1. trigonal Co2AlGa2 in P-3m1, no. 164: HSE06 volume per atom 13 Å³ per atom
2. tetragonal Nb7Pt in I4/mmm, no. 139: MACE-MPA-0 (machine-learned potential) ΔH_f -0.2 eV atom⁻¹
3. orthorhombic LaAgAuSi2 in F222, no. 22: BLYP average DOS within approximately ±0.4 eV of the Fermi level 0.294 states/eV per atom, highest Γ-point phonon frequency of the simulation cell 386.2 cm^-1
4. Rh4NiAu in P4/mmm: HSE06 volume per atom 14 Å³ per atom
5. tetragonal LaPdPb2Si in I4mm, no. 107: HSE06 average DOS within approximately ±0.2 eV of the Fermi level 0.247 states/eV per atom
6. BiTlF6 in R-3, +2.4% biaxial strain in the (10-10) plane: TASK calculated lowest direct bandgap 3.927 eV
7. monoclinic ordered Sn0.5Ge0.5Se0.5Te0.5 in P21/m, no. 11: HSE06 (remark: doubtful: the step to a band edge, which was taken from another method's bands, may not hold here) calculated lowest direct bandgap 0.870 eV
8. monoclinic ordered InSbSe0.5S0.5Te2 in Cm, no. 8: r2SCAN+D4 volume per atom 30 Å³ per atom
9. trigonal Cs2NaAt3 in P-3m1, no. 164: PBEsol highest Γ-point phonon frequency of the simulation cell 120.6 cm^-1
10. rhombohedral NaAsSe2 in R-3m, no. 166: r²SCAN (remark: doubtful) harmonic mean of the directional hole effective masses 0.820 mₑ
11. tetragonal BiAlO2S in P4mm, no. 99: PBEsol lowest optical-branch frequency at the BZ center (negative for an imaginary mode) 135.7 cm^-1
12. trigonal Pd2AgS3 in P-3m1, no. 164: MACE-MPA-0 (machine-learned potential) elastic tensor component C44 0.99 GPa, Poisson's ratio from the Hill-averaged bulk and shear moduli 0.434, longitudinal acoustic velocity (polycrystalline average) 3.260 km s⁻¹, transverse sound velocity v_t of the polycrystalline aggregate 1.109 km s⁻¹, elastic-constant Debye temperature T_D 140.5 K
13. monoclinic Sr2GaBiO6 in C2/m, no. 12: r²SCAN (remark: doubtful) static k value 21
14. Hf3BN2 in Immm, -1.5% biaxial strain in the (001) plane: r²SCAN lowest optical-branch frequency at the BZ center (negative for an imaginary mode) 127.0 cm^-1
15. monoclinic CaCu2Se2 in C2/m, no. 12: HSE06 volumetric mass density 5.417 g/cm3, mean nearest-neighbor separation 2.593 Å, average distance from Se to its 4 nearest neighbors 2.514 Å
16. tetragonal TaAgGe2 in P4/nmm, no. 129: PET-OMat-S (machine-learned potential) lowest optical-branch frequency at the BZ center (negative for an imaginary mode) 23.83 cm^-1